| crystal | space group | functional | energy separation between the two highest valence bands [eV] |
|---|---|---|---|
| RaPb$_{2}$Se$_{3}$ | Immm | r²SCAN+rVV10 | 0.40 |
| K$_{4}$RhSbCl$_{12}$ | P4/mmm | r²SCAN+rVV10 | 0.13 |
| KSbBrF$_{3}$ | P$\bar{1}$ | DFT (r2SCAN) | 0.09 |
| ordered K$_{0.75}$Na$_{0.25}$TlBr$_{2}$ | R$\bar{3}$m | r²SCAN+rVV10 | 0.12 |
| Rb$_{2}$KPaSe$_{4}$ | P2/m | r²SCAN+rVV10 | 0.25 |
| Rb$_{2}$LiAlSb$_{2}$ | Ibam | r²SCAN+rVV10 | 0.02 |
| Li$_{2}$CaCdSb$_{2}$ | Pmc2$_{1}$ | DFT (r2SCAN) | 0.02 |
| Tl2POF5 | I4mm | r²SCAN+rVV10 | 0.07 |
| BaLa$_{4}$Si$_{3}$O$_{13}$ | P6$_{3}$ | DFT (r2SCAN) | 0.15 |
| NdIrH$_{6}$ | R$\bar{3}$m | DFT (r2SCAN) | 0.00 |
| C$_{3}$H$_{4}$CdIN$_{3}$S | P2$_{1}$/c | r²SCAN+rVV10 | 0.00 |
| KScSiSe$_{4}$ | P2$_{1}$/m | r²SCAN+rVV10 | 0.33 |
| Mg$_{2}$VNi$_{3}$Sb$_{3}$ | Cc | DFT (r2SCAN) | 0.22 |
| Sr$_{2}$ZnTe$_{2}$F$_{2}$ | P$\bar{4}$m2 | DFT (r2SCAN) | 0.00 |
| Li$_{3}$Al$_{2}$RhO$_{6}$ | C2/m | DFT (r2SCAN) | 0.04 |
| C$_{14}$H$_{14}$N$_{4}$O$_{7}$ | P2$_{1}$ | r²SCAN+rVV10 | 0.18 |
| Na$_{4}$CaP$_{6}$O$_{18}$ | C2/c | DFT (r2SCAN) | 0.00 |
| Fr$_{3}$Hg$_{2}$F$_{7}$ | I4/mmm | DFT (r2SCAN) | 0.00 |
| ErAgP$_{2}$Se$_{6}$ | P$\bar{3}$1c | r²SCAN+rVV10 | 0.00 |
| Ag4(SeO4)I2 | Pna21 | DFT (r2SCAN) | 0.00 |
| Sr$_{3}$AsBrCl$_{2}$ | P4/mmm | r²SCAN+rVV10 | 0.00 |
| Sr$_{2}$MgMoO$_{6}$ | C2/m | DFT (r2SCAN) | 0.03 |
| RuMo$_{2}$Se$_{4}$ | P$\bar{1}$ | DFT (r2SCAN) | 0.00 |
| Rb$_{2}$NdYS$_{4}$ | P2/m | r²SCAN+rVV10 | 0.00 |
| NaYGe$_{2}$Br$_{8}$ | P$\bar{1}$ | r²SCAN+rVV10 | 0.04 |
| Na$_{2}$BiAsSe$_{4}$ | P2/m | r²SCAN+rVV10 | 0.15 |
| Nd$_{4}$Re$_{2}$O$_{11}$ | P4$_{2}$/n | DFT (r2SCAN) | 0.00 |
| Na$_{3}$Al(SO$_{4}$)$_{3}$ | R$\bar{3}$ | DFT (r2SCAN) | 0.00 |
| C$_{10}$H$_{11}$F$_{3}$O$_{2}$S | P2$_{1}$ | r²SCAN+rVV10 | 0.12 |
| Sr$_{3}$VN$_{3}$ | Cmcm | DFT (r2SCAN) | 0.00 |
| Tl$_{2}$AuAsBr$_{6}$ | P1 | r²SCAN+rVV10 | 0.56 |
| K$_{2}$Li(SCN)$_{3}$ | Pna2$_{1}$ | DFT (r2SCAN) | 0.00 |